Compound; System; Functional; Remark; Core-level C 1s binding-energy shift (relative to C bonded to 2 H and 2 C in gaseous BuNH2, 1.52 and 1.52 Å from its heavy neighbours) [eV]
dried amorphous SiO2 surface with strained, exposed Si and a free OH density of 1.4 nm⁻²; "C atom (bonded to 2 H and 2 C; one of 2 alike) of intact adsorbed BuNH2, coverage 0.69 per nm²"; PBEsol ΔSCF on r2SCAN+rVV10 geometries; "not checked against measurements; one small patch, and a learned potential made the glass; the surface is metastable, as it has a lower form"; 0.21